crystal	case	theory	remark	minimum Si–O bond length [Å]	maximum Si–O bond length [Å]	Si–O bond length to the adsorbate [Å]
SiO2 (amorphous, dried, strained and exposed Si, free OH: 1.4/nm²)	surface Si atom (bonded to 3 O, and to O of the adsorbate; 1.2 Å below the adsorbate-free surface's top heavy atom) beside reacted iPrOH (split into C3H7O (on Si) and H (on O)), surface coverage 0.69 nm⁻²	r2SCAN+rVV10	one small patch, and a learned potential made the glass; the surface is metastable, as it has a lower form; other products may be lower	1.62	1.66	1.62